## orthorhombic GaCd2AgS4 (No. 31), Ni_Ga, 1 in 4
PBEsol results
calculated gap between the highest occupied and lowest unoccupied levels: 0.033 eV